DFT results

r²SCAN run on gamma-CuTi-type TiAg(101), film thickness 13.5 Å finished: work function = 4.10 eV
LDA run on Cs2TlMnCl6, (110) surface slab, ~8 Å thick, indexed on the ordered crystal's axes, outermost Cl replaced by I finished: work function = 5.33 eV
GGA-PBEsol run on Sr (Im-3m), (111) surface, 5.4 Å film finished: work function = 2.34 eV; vs lab value: Sr (phase not stated): work function 2.59 eV (polycrystal, less well substantiated, thermionic)
LDA run on tetragonal Pu2Rh2In(100) (P4/mbm, No. 127), film thickness 11.1 Å finished: work function = 3.43 eV
GGA-PBEsol run on tetragonal Ca2Pd3(100) (P4/mbm, No. 127), film thickness 10.5 Å finished: work function = 3.15 eV
GGA-PBEsol run on Nb2RhAu2 (Immm), (010) surface, 8.0 Å film finished: work function = 4.69 eV
r²SCAN run on rhombohedral Sr4S3(10-11) (R-3m, No. 166), film thickness 10.9 Å finished: work function = 3.41 eV
vdW-DF3-opt1 run on rhombohedral Na2TcI6 (R-3, No. 148), two-dimensional structure, 3-layer stack finished: work function = 5.89 eV
GGA-PBEsol run on tetragonal FePt2(001) (I41/amd, No. 141), film thickness 23.0 Å finished: work function = 5.24 eV
SOGGA run on monoclinic Ir2PtGe4(001) (C2/m, No. 12), film thickness 16.9 Å finished: work function = 4.70 eV
GAM run on orthorhombic Cu2GeTe3(010) (Imm2, No. 44), film thickness 6.3 Å finished: work function = 4.59 eV
MS-PBEl run on tetragonal HfIr2In(100) (I4/mmm, No. 139), film thickness 8.6 Å finished: work function = 4.24 eV
GGA-PBEsol run on FeNiB2 (P21/m), (010) surface, 6.0 Å film finished: work function = 5.16 eV
optPBE-vdW run on Sc2Pt2Ga, (100) surface slab, ~8 Å thick, indexed on the ordered crystal's axes, outermost Ga replaced by In finished: work function = 4.46 eV
r²SCAN run on FeCo2B (Pnma), (010) surface, 13.0 Å film finished: work function = 4.05 eV
LDA run on tetragonal Ag4CuIn(110) (P4/mmm, No. 123), film thickness 8.4 Å finished: work function = 4.65 eV